Simulation summary

compound	symmetry	method	result
Tl2CdZnF6	P4/mmm	DFT (r2SCAN)	average QTAIM charge of Tl 0.89 e; average QTAIM charge of Cd 1.50 e; average QTAIM charge of Zn 1.51 e; average QTAIM charge of F -0.80 e
WIrB4	P-6m2	DFT (r2SCAN)	average QTAIM charge of W 1.00 e; average QTAIM charge of Ir -0.14 e; average QTAIM charge of B -0.21 e
Sr3Zn6Sn5	Pmmn	DFT (r2SCAN)	average QTAIM charge of Sr 1.37 e; average QTAIM charge of Zn -0.12 e; average QTAIM charge of Sn -0.67 e
Hf2TiPdN	P4/mmm	DFT (r2SCAN)	average QTAIM charge of Hf 1.55 e; average QTAIM charge of Ti 1.30 e; average QTAIM charge of Pd -2.27 e; average QTAIM charge of N -2.13 e
C12H12Br2N8	C2/c	r2SCAN+rVV10	average QTAIM charge of C 0.22 e; average QTAIM charge of H 0.10 e; average QTAIM charge of N -0.43 e; average QTAIM charge of Br -0.17 e
Ag3NbBr2Cl6	C2/m	r2SCAN+rVV10	average QTAIM charge of Ag 0.60 e; average QTAIM charge of Nb 2.37 e; average QTAIM charge of Br -0.44 e; average QTAIM charge of Cl -0.55 e
Sr3GeS4	Pmn2_1	r2SCAN+rVV10	average QTAIM charge of Sr 1.53 e; average QTAIM charge of Ge 0.82 e; average QTAIM charge of S -1.35 e
Rb3U2ZrSe6	C2/m	r2SCAN+rVV10	average QTAIM charge of Rb 0.78 e; average QTAIM charge of U 1.81 e; average QTAIM charge of Zr 1.81 e; average QTAIM charge of Se -1.29 e
BaAuInAl2	I4mm	DFT (r2SCAN)	average QTAIM charge of Ba 1.24 e; average QTAIM charge of Au -2.36 e; average QTAIM charge of In -0.88 e; average QTAIM charge of Al 1.00 e
BaSrCd2F8	I-4	DFT (r2SCAN)	average QTAIM charge of Ba 1.71 e; average QTAIM charge of Sr 1.72 e; average QTAIM charge of Cd 1.52 e; average QTAIM charge of F -0.81 e
distrontium cuprate (Sr2CuO3)	Immm	DFT (r2SCAN)	average QTAIM charge of Sr 1.56 e; average QTAIM charge of Cu 0.93 e; average QTAIM charge of O -1.35 e
Cs3PaF8	C2/c	DFT (r2SCAN)	average QTAIM charge of Cs 0.94 e; average QTAIM charge of Pa 3.30 e; average QTAIM charge of F -0.76 e
ErRh2B2C	I4/mmm	DFT (r2SCAN)	average QTAIM charge of Er 1.87 e; average QTAIM charge of Rh -0.50 e; average QTAIM charge of B 0.78 e; average QTAIM charge of C -2.43 e
LiBS3	Pnma	DFT (r2SCAN)	average QTAIM charge of Li 0.89 e; average QTAIM charge of B 1.58 e; average QTAIM charge of S -0.83 e
Cs3CdBr5	I4/mcm	r2SCAN+rVV10	average QTAIM charge of Cs 0.84 e; average QTAIM charge of Cd 0.99 e; average QTAIM charge of Br -0.71 e
Cu2SiO3	Cmc2_1	DFT (r2SCAN)	average QTAIM charge of Cu 0.64 e; average QTAIM charge of Si 3.34 e; average QTAIM charge of O -1.54 e
ZrP2Se7	Fddd	r2SCAN+rVV10	average QTAIM charge of Zr 1.99 e; average QTAIM charge of P 0.49 e; average QTAIM charge of Se -0.42 e
Bi3AuO7	C222_1	DFT (r2SCAN)	average QTAIM charge of Bi 2.01 e; average QTAIM charge of Au 1.63 e; average QTAIM charge of O -1.09 e
W3MnB3	Cmcm	DFT (r2SCAN)	average QTAIM charge of W 0.80 e; average QTAIM charge of Mn 0.30 e; average QTAIM charge of B -0.90 e
Ni2Sb3	R-3c	DFT (r2SCAN)	average QTAIM charge of Ni -0.26 e; average QTAIM charge of Sb 0.17 e
CsRb2AsF6	P2_1/c	DFT (r2SCAN)	average QTAIM charge of Cs 0.92 e; average QTAIM charge of Rb 0.91 e; average QTAIM charge of As 2.02 e; average QTAIM charge of F -0.79 e
ScMg2Ir2	Cmmm	DFT (r2SCAN)	average QTAIM charge of Sc 1.62 e; average QTAIM charge of Mg 1.36 e; average QTAIM charge of Ir -2.17 e
ThFe2Ge2	I4/mmm	DFT (r2SCAN)	average QTAIM charge of Th 1.72 e; average QTAIM charge of Fe 0.08 e; average QTAIM charge of Ge -0.94 e
Pb7V4O8F18	P21/c	DFT (r2SCAN)	average QTAIM charge of Pb 1.64 e; average QTAIM charge of V 2.38 e; average QTAIM charge of O -0.92 e; average QTAIM charge of F -0.76 e
BaRh2Ga2	I4/mmm	DFT (r2SCAN)	average QTAIM charge of Ba 1.29 e; average QTAIM charge of Rh -0.74 e; average QTAIM charge of Ga 0.10 e
Ti2VAuN	P4/mmm	DFT (r2SCAN)	average QTAIM charge of Ti 1.52 e; average QTAIM charge of V 1.10 e; average QTAIM charge of Au -2.19 e; average QTAIM charge of N -1.95 e
Ra3ZnGe2O8	P-3m1	DFT (r2SCAN)	average QTAIM charge of Ra 1.64 e; average QTAIM charge of Zn 1.42 e; average QTAIM charge of Ge 2.35 e; average QTAIM charge of O -1.38 e
cesium monoantimonide (CsSb)	P2_12_12_1	r2SCAN+rVV10	average QTAIM charge of Cs 0.71 e; average QTAIM charge of Sb -0.71 e
La6ScAg5	Cmmm	DFT (r2SCAN)	average QTAIM charge of La 1.13 e; average QTAIM charge of Sc 0.54 e; average QTAIM charge of Ag -1.46 e
C18H16N2PtS2	Cc	r2SCAN+rVV10	average QTAIM charge of N -1.27 e; average QTAIM charge of H 0.05 e; average QTAIM charge of Pt 0.39 e; average QTAIM charge of C 0.08 e; average QTAIM charge of S -0.07 e
Cs2SbBr5	I4mm	r2SCAN+rVV10	average QTAIM charge of Cs 0.85 e; average QTAIM charge of Sb 1.36 e; average QTAIM charge of Br -0.61 e
Ta6NiRu5	Immm	DFT (r2SCAN)	average QTAIM charge of Ta 1.14 e; average QTAIM charge of Ni -0.69 e; average QTAIM charge of Ru -1.23 e